PBEsol at r²SCAN's lattice predicts that O_i-Ge_Si in low quartz (silicon dioxide) (C1 geometry, q = -2) has a bond length O-Si (at the defect) of 1.672 Å.